Simulation summary

IGZO in #160, Ti_Ga center, ordered cell, defect charge +1, defect density 1e20 cm⁻³, scattering by free carriers not included
functional: r²SCAN + T-matrix and Boltzmann transport
remark: this method missed its lab check on dopants that give free carriers; the defect's scattering is probably a little low; the real, disordered material conducts heat much less well
in-plane (⊥ c) lattice thermal conductivity at room temperature: 26.5 W/(m K)
phonon thermal conductivity parallel to the c-axis at room temperature: 19.3 W/(m K)

Be-doped wurtzite Al0.75Sc0.25N with 12.5% cation substitution and compensating N vacancies on 4.17% of N sites, zero external stress, random alloy modelled by one Al30Sc12Be6N46 SQS
functional: r²SCAN+rVV10
average Bader charge per Al atom: 2.49 e
average Bader charge per Be atom: 1.72 e
average Bader charge per Sc atom: 1.89 e
average Bader charge per N atom: -2.34 e

Nb(110) with 3.3 Cl per nm² on its terrace, etch step *NbOCl + *Cl → NbOCl2(g) (the Nb is an adatom, and takes Cl from the terrace), 1.23 nm² cell
functional: RPBE//r²SCAN+rVV10
remark: not checked against measurements
reaction energy to the adsorbed products, before desorption: 0.52 eV
E_rxn to the adsorbed product (lowest-energy configuration found): 0.34 eV

Cu(100) (clean surface), ordered monolayer of the amine C18H39N (R-NH2 → RNH2*, R = octadecyl), Γ = 4.51 molecules nm⁻², 2/cell
functional: optB88-vdW on rev-vdW-DF2 geometries
remark: this kind of calculation missed its lab check; such changes were mostly too negative; noisy by about 0.05 eV
work function change upon coating: -2.67 eV